Simulation summary

According to GGA-PBEsol, an adsorbed Bi 3-mer on clean rutile-type TiO₂(110) (lowest form found, unreacted with the surface) (remark: the same calculation in r2SCAN+rVV10 missed its lab check; depends on the slab's thickness) has a binding energy per atom against isolated adatoms (positive if bound) of 1.36 eV, an energy to detach one atom as an isolated adatom of 2.33 eV and a binding energy per atom against free atoms (positive if bound) of 2.40 eV.

At the rev-vdW-DF2 level, a 4-atom In cluster on 4H-SiC(0001), with one H on each top Si atom (lowest form found, unreacted with the surface) (remark: the same calculation in r2SCAN+rVV10 missed its lab check; a larger cell may hold a lower, longer shape) shows a binding energy per atom against isolated adatoms (positive if bound) of 1.00 eV, an energy to detach one atom as an isolated adatom of 1.88 eV, a binding energy per atom against free atoms (positive if bound) of 1.41 eV and an energy to split into adsorbed clusters of 2 and 2 atoms of 1.95 eV.

According to GGA-PBEsol, Pt_4 supported on β-Si₃N₄ (101̄0) with 4.5 NH₂ per nm² and 4.5 NH per nm² (lowest form found, unreacted with the surface) (remark: the same calculation in r2SCAN+rVV10 missed its lab check; an atom lies within the surface; rests on an intact structure that is metastable against reacting with the surface) has a binding energy per atom against isolated adatoms (positive if bound) of 1.09 eV.

At the RPBE level, 2-atom Zn nucleus on a Co(0001) substrate (lowest form found, unreacted with the surface) (remark: the same calculation in r2SCAN+rVV10 missed its lab check) shows a binding energy per atom against isolated adatoms (positive if bound) of 0.01 eV, an energy to detach one atom as an isolated adatom of 0.03 eV, an energy per atom relative to the bulk metal of -0.19 eV and a binding energy per atom against free atoms (positive if bound) of 0.93 eV.

According to r²SCAN+rVV10, Ni_3 on clean Ge(100)-p(2×2) with buckled dimers (lowest form found, including any reaction with the surface) (remark: this method missed its lab check; an atom lies within the surface; it reacts with the surface, and a lower structure may well be missing) has a binding energy per atom against isolated adatoms (positive if bound) of -0.39 eV and an energy per atom relative to the bulk metal of 0.44 eV.

At the GGA-PBEsol level, a cluster of 6 Pd atoms on α-cristobalite SiO₂(101) terminated by 2.4 OSi(CH3)3 and 2.4 OH groups per square nanometer (lowest form found, unreacted with the surface) (remark: the same calculation in r2SCAN+rVV10 missed its lab check; may include a change of the surface itself; an atom lies within the surface; rests on an intact structure that is metastable against reacting with the surface) shows a binding energy per atom against isolated adatoms (positive if bound) of 0.57 eV, an energy to split into adsorbed clusters of 4 and 2 atoms of 1.63 eV and an energy to split into adsorbed clusters of 3 and 3 atoms of 2.34 eV.

According to r²SCAN+rVV10, a 6-atom Zn cluster on clean beta-phase Mo₂N(001) (lowest form found, unreacted with the surface) (remark: this method missed its lab check; the slab's magnetism may be an artefact) has a binding energy per atom against isolated adatoms (positive if bound) of 0.16 eV, an energy to detach one atom as an isolated adatom of 0.12 eV, an energy per atom relative to the bulk metal of -0.27 eV, a binding energy per atom against free atoms (positive if bound) of 1.96 eV, an energy to split into adsorbed clusters of 4 and 2 atoms of 0.92 eV and an energy to split into adsorbed clusters of 3 and 3 atoms of 0.90 eV.

At the rev-vdW-DF2 level, a 4-atom W cluster on Si(111), with one CH3 on each top Si atom (lowest form found, unreacted with the surface) (remark: the same calculation in r2SCAN+rVV10 missed its lab check; the intact adatom is only metastable; rests on an intact structure that is metastable against reacting with the surface) shows a binding energy per atom against isolated adatoms (positive if bound) of 4.04 eV.

According to GGA-PBEsol, a supported Ta_4 cluster on bare GaN(101̄0) (lowest form found, unreacted with the surface) (remark: the same calculation in r2SCAN+rVV10 missed its lab check; the intact adatom is only metastable; rests on an intact structure that is metastable against reacting with the surface; the flat form isn't level) has a binding energy per atom against isolated adatoms (positive if bound) of 0.46 eV and an energy to detach one atom as an isolated adatom of 1.34 eV.

At the r²SCAN+rVV10 level, a supported Sb_6 cluster on bare ZrN(100) (lowest form found, unreacted with the surface) (remark: this method missed its lab check; the flat form isn't level) shows a binding energy per atom against isolated adatoms (positive if bound) of -0.14 eV, a binding energy per atom against free atoms (positive if bound) of 3.34 eV, an energy to split into adsorbed clusters of 4 and 2 atoms of -0.05 eV and an energy to split into adsorbed clusters of 3 and 3 atoms of 0.40 eV.

At the r²SCAN+rVV10 level, a supported Bi_3 cluster on bare GaAs(110) (lowest form found, unreacted with the surface) (remark: this method missed its lab check) shows a binding energy per atom against isolated adatoms (positive if bound) of 0.52 eV, an energy to detach one atom as an isolated adatom of 0.93 eV and a binding energy per atom against free atoms (positive if bound) of 2.29 eV.

According to r²SCAN+rVV10, a 3-atom Sn cluster on bare wurtzite ZnO(10-10) (lowest form found, unreacted with the surface) (remark: this method missed its lab check; rests on an intact structure that is metastable against reacting with the surface) has a binding energy per atom against isolated adatoms (positive if bound) of 0.81 eV and an energy to detach one atom as an isolated adatom of 1.38 eV.

According to RPBE, a 4-atom Sb cluster on bare TiC(100) (lowest form found, unreacted with the surface) (remark: the same calculation in r2SCAN+rVV10 missed its lab check) has a binding energy per atom against isolated adatoms (positive if bound) of 0.54 eV, an energy to detach one atom as an isolated adatom of 0.69 eV, a binding energy per atom against free atoms (positive if bound) of 2.56 eV and an energy to split into adsorbed clusters of 2 and 2 atoms of 0.12 eV.

At the GGA-PBEsol level, a cluster of 4 Sn atoms on a single layer of 1T-SnS₂ (lowest form found, unreacted with the surface) (remark: the same calculation in r2SCAN+rVV10 missed its lab check) shows a binding energy per atom against isolated adatoms (positive if bound) of 0.10 eV, an energy to detach one atom as an isolated adatom of 0.36 eV and an energy to split into adsorbed clusters of 2 and 2 atoms of 0.73 eV.

At the r²SCAN+rVV10 level, a 5-atom Sn cluster on bare CoSi2(111), ending in a Si-Co-Si trilayer (lowest form found, unreacted with the surface) (remark: this method missed its lab check; a larger cell may hold a lower, longer shape) shows a binding energy per atom against isolated adatoms (positive if bound) of -0.50 eV, an energy to detach one atom as an isolated adatom of -0.32 eV, a binding energy per atom against free atoms (positive if bound) of 4.13 eV and an energy to split into adsorbed clusters of 3 and 2 atoms of 0.36 eV.

At the r²SCAN+rVV10 level, a supported Sn_3 cluster on bare RuO₂(110) (lowest form found, unreacted with the surface) (remark: this method missed its lab check; the slab's magnetism may be an artefact) shows a binding energy per atom against isolated adatoms (positive if bound) of -0.25 eV and a binding energy per atom against free atoms (positive if bound) of 3.99 eV.